Computed values

tetragonal Lu2MoO6 in I-42m by TASK -> electron effective mass 3.46 m0
monoclinic PbZn3TeSe2S in Pm by r2SCAN -> electron effective mass 0.34 m0